Computed values

Ru in Fm$\bar{3}$m, #225, fully relaxed (001)[100] shear deformation by DFT-r2SCAN (remark: past the first instability in r2SCAN) => Ru–Ru distance for the most elongated Ru–Ru neighbor pair under 22.8% shear strain 3.090 Å, Ru–Ru distance for the most elongated Ru–Ru neighbor pair under 23.6% shear strain 3.112 Å, Ru–Ru distance for the most elongated Ru–Ru neighbor pair under 24.5% shear strain 3.135 Å